Simulation summary

Compound; Space group; Method; Result
MgPd2Sb; Fm-3m; r2SCAN, from the optical spectrum; plasma energy of the free electrons 5.83 eV
SbPS4; P-1; r2SCAN+D4; volume 24.5 Å³/atom
Y7In3C2; Cmmm; r2SCAN, from the optical spectrum; plasma energy of the free electrons 1.59 eV
KCu2S2; P-3m1; rev-vdW-DF2; "density 3.99 g/cm³; energy above competing phases 28 meV/atom; states at Fermi level 0.73 per eV per atom"
LiBeGe2P; P3m1; r2SCAN; "electronic permittivity 13.09; lowest optical vibration at Γ 123 cm⁻¹; highest vibration at Γ, with the longitudinal shift 541 cm⁻¹; polar coupling factor 1/ε∞ − 1/ε0 0.0130"
In2PO2N; Cmc21; r2SCAN; formation energy -1.20 eV/atom
LuMnRh2; Fm-3m; a learned potential, at 300 K with vibrations, on a structure that the potential relaxed and DFT didn't; volume at 300 K with vibrations by a learned potential 16.29 Å³ per atom
TaNiB2; Pnma; r2SCAN; "spin polarisation of the current, negative for the minority spin 0.0 %; lowest plasma frequency of any direction 1.91 eV; highest plasma frequency of any direction 3.90 eV; resistivity times mean free path 22.8 10⁻¹⁶ Ω m²; resistivity times mean free path, along the best axis 14.9 10⁻¹⁶ Ω m²; resistivity times mean free path, along the worst axis 53.3 10⁻¹⁶ Ω m²"